1. α-In2Se3-type monolayer of Ga2S3 at the transition state of uniform reversal with its dipole like the polar form's, the polar form is taken with its fourfold metal below and sixfold above, in an applied vertical field D/ε0, positive upward, atoms held fixed: LDA (remark: not checked against measurements) E − E_polar at -2 V/nm 146.35 meV per 5-atom cell, E − E_polar at -1 V/nm 137.06 meV per 5-atom cell, E − E_polar at -0.4 V/nm 131.53 meV per 5-atom cell, E − E_polar at 0 V/nm 127.86 meV per 5-atom cell, E − E_polar at 0.4 V/nm 124.20 meV per 5-atom cell, E − E_polar at 1 V/nm 118.74 meV per 5-atom cell
2. α-In2Se3-type monolayer of Ga2Se3 at the transition state of uniform reversal with its dipole opposite to the polar form's, the polar form is taken with its fourfold metal below and sixfold above, in an applied vertical field D/ε0, positive upward, atoms held fixed: PBEsol (remark: not checked against measurements) E − E_polar at -2 V/nm 99.72 meV per 5-atom cell, E − E_polar at -1 V/nm 90.72 meV per 5-atom cell, E − E_polar at -0.4 V/nm 85.30 meV per 5-atom cell, E − E_polar at 0 V/nm 81.69 meV per 5-atom cell, E − E_polar at 0.4 V/nm 78.06 meV per 5-atom cell, E − E_polar at 1 V/nm 72.62 meV per 5-atom cell
3. α-In2Se3-type monolayer of In2S3 at the transition state of uniform reversal with its dipole like the polar form's, the polar form is taken with its fourfold metal below and sixfold above, in an applied vertical field D/ε0, positive upward, atoms held fixed: LDA (remark: not checked against measurements) E − E_polar at -2 V/nm 66.04 meV per 5-atom cell, E − E_polar at -1 V/nm 46.60 meV per 5-atom cell, E − E_polar at -0.4 V/nm 34.96 meV per 5-atom cell, E − E_polar at 0 V/nm 27.21 meV per 5-atom cell, E − E_polar at 0.4 V/nm 19.48 meV per 5-atom cell, E − E_polar at 1 V/nm 7.9 meV per 5-atom cell